| Formula | Symmetry | Case | Method | Remark | Result |
|---|---|---|---|---|---|
| Ti4InGeN2 | P-6m2 | - | v2-sregTM | - | density of states within about 0.2 eV of the Fermi energy 0.543 states/eV per atom |
| tetragonal CsFeSb | P4/nmm, No. 129 | at 8 GPa | PBEsol | - | density of states within about 0.2 eV of the Fermi energy 1.025 states/eV per atom; largest local magnetic moment (spin contribution) 1.605 μB |
| cubic Mg₇Sn | Fm3̄m, No. 225 | - | SOGGA11 | - | density of states within about 0.2 eV of the Fermi energy 0.413 states/eV per atom |
| Ir3Ni3Ge2Si2 | Cm | - | PBEsol | - | density of states within about 0.2 eV of the Fermi energy 0.586 states/eV per atom |
| cubic Ru₇Al | Fm3̄m, No. 225 | +2.25% shear strain between [110] and [001] | PBEsol | doubtful | density of states within about 0.2 eV of the Fermi energy 1.133 states/eV per atom; energy difference ΔE with respect to the unstrained lattice 3.933 meV per atom |
| trigonal NiAgPd₂Al₂ | P3m1, No. 156 | - | r²SCAN | - | density of states within about 0.2 eV of the Fermi energy 0.410 states/eV per atom |
| hexagonal CrV₂WN₄ | P6̄m2, No. 187 | +3% uniaxial strain along [0001] | MS2 | - | density of states within about 0.2 eV of the Fermi energy 0.578 states/eV per atom |
| monoclinic Sr₂WTiO₆ | C2/m, No. 12 | -2.4% uniaxial strain along [100], other dimensions held | r2SCAN-L | - | density of states within about 0.2 eV of the Fermi energy 0.283 states/eV per atom |